Calculated properties

Compound, Case, Functional, Remark, Tilt angle of the tails relative to the surface normal [°]
bare (111)-oriented iridium surface, "ordered monolayer of the alkyne C6H10 (R-C≡CH → RCC* + ½ H2, R = butyl), 3.93 molecules per nm², 1 per cell", rev-vdW-DF2, this kind of calculation missed its lab check; such tilts were far too large, 48
bare Co(0001), "ordered monolayer of the phosphonic acid C12H24F3O3P (R-PO(OH)2 → RPO3H* + ½ H2, R = 12,12,12-trifluorododecyl), 3.81 molecules per nm², 1 per cell", rev-vdW-DF2, this kind of calculation missed its lab check; such tilts were far too large, 51
bare (110)-oriented tantalum surface, "ordered monolayer of the amine C12H27N (R-NH2 → RNH2*, R = dodecyl), 4.35 molecules per nm², 1 per cell", rev-vdW-DF2, this kind of calculation missed its lab check; such tilts were far too large, 35
unfunctionalized ZrN(100), "ordered monolayer of the carboxylic acid C9H18O2 (R-COOH → RCOO* + ½ H2, R = octyl), 4.77 molecules per nm², 1 per cell", rev-vdW-DF2, this kind of calculation missed its lab check; such tilts were far too large, 30
bare RuAl(110), "ordered monolayer of the thiol C8H18S (R-SH → RS* + ½ H2, R = octyl), 3.99 molecules per nm², 1 per cell", rev-vdW-DF2, this kind of calculation missed its lab check; r2SCAN+rVV10's magnetism here may be an artefact; such tilts were far too large, 44
unfunctionalized MgO(100), "ordered monolayer of the alcohol C4H10O (R-OH → RO* + H*, R = butyl, H* on a surface anion), 3.79 molecules per nm², 1 per cell", rev-vdW-DF2, "this kind of calculation missed its lab check; such tilts were far too large; protons moved, so the layer isn't quite the equation's product", 68
"m-ZrO₂(1̄11) (hydroxylated, 4.5 bridging OH per nm²)", "ordered monolayer of the aminosilane C10H17NSi (O-H* + R-SiMe2(NMe2) → O-SiMe2R* + HNMe2, R = phenyl), 2.25 molecules per nm², 1 per cell", rev-vdW-DF2, this kind of calculation missed its lab check; such tilts were far too large, 52
bare (111)-oriented rhodium surface, "ordered monolayer of the phosphonic acid C8H19O3P (R-PO(OH)2 → RPO3H* + ½ H2, R = octyl), 4.02 molecules per nm², 1 per cell", rev-vdW-DF2, this kind of calculation missed its lab check; such tilts were far too large, 48
bare Mo(110), "ordered monolayer of the alcohol C8H18O (R-OH → RO* + ½ H2, R = octyl), 4.77 molecules per nm², 1 per cell", rev-vdW-DF2, this kind of calculation missed its lab check; such tilts were far too large, 34
(0001)-oriented β-Si₃N₄ functionalized with OH (6.0 nm⁻²) and NH (6.0 nm⁻²), "ordered monolayer of the aminosilane C11H19NSi (O-H* + R-SiMe2(NMe2) → O-SiMe2R* + HNMe2, R = benzyl), 2 molecules per nm², 1 per cell", rev-vdW-DF2, this kind of calculation missed its lab check; such tilts were far too large, 29
bare (111)-oriented silver surface, "ordered monolayer of the carboxylic acid C11H5F17O2 (R-COOH → RCOO* + ½ H2, R = 1H,1H,2H,2H-perfluorodecyl), 2.32 molecules per nm², 1 per cell", rev-vdW-DF2, this kind of calculation missed its lab check; such tilts were far too large, 55
bare (111)-oriented platinum surface, "ordered monolayer of the carboxylic acid C11H5F17O2 (R-COOH → RCOO* + ½ H2, R = 1H,1H,2H,2H-perfluorodecyl), 3.75 molecules per nm², 1 per cell", rev-vdW-DF2, this kind of calculation missed its lab check; such tilts were far too large, 32